- ordered PtS0.5Se1.5, neutral sulfur-on-platinum antisite defect (next to 1 S and 5 Se) in a sheet, 24 atoms per supercell: HISS calculated widest gap near the Fermi level 1.760 eV, calculated gap between filled and empty levels 1.760 eV